First-principles data

At the SevenNet-0 (machine-learned potential) level, InAlO3 (R32) (uniaxially strained by +1.5% along [1-100]) shows a strain-induced change in total energy of 1.553 meV per atom and a σ (uniaxial, tension positive) of 3.049 GPa.